Calculated properties

Cd2HgTe3 (No. 156) / DFT (LDA) / bulk modulus: 45 GPa
ordered InSb0.6As0.4 (No. 119), -2.25% biaxial strain in the (001) plane / r2SCAN+SOC / volume: 32 Å³ per atom
AlWCO (No. 156), on the lattice of AlWCN / DFT-PBEsol / resistivity times mean free path, ρλ (in the basal plane): 12.24 10⁻¹⁶ Ω m² / resistivity times mean free path, ρλ (along c): 25.47 10⁻¹⁶ Ω m²
ordered Zr0.5Ti0.5SnTe4 (No. 10), +1.6% biaxial strain in the (100) plane, other dimensions held / DFT (LDA) / density of states within about 0.4 eV of the Fermi level: 0.591 states/eV per atom / energy relative to the unstrained cell: 3.687 meV/atom / mean in-plane stress, positive in tension: 1.139 GPa
NiZnInBi (No. 156), +1% biaxial strain in the (0001) plane / DFT (LDA) / volume: 20 Å³ per atom
W2SeTe3 (P3m1) / HSE06@PBE / computed smallest direct gap: 1.340 eV
ordered AlSe0.5S0.5 (No. 31), -1% uniaxial strain along [001] / DFT-PBE / lowest optical phonon at the zone centre (negative if imaginary): 62.26 cm⁻¹ / mean electronic relative permittivity: 6.221
Fe6PtNi (No. 123) / DFT-PBEsol / net magnetic moment: 2.1 μB per atom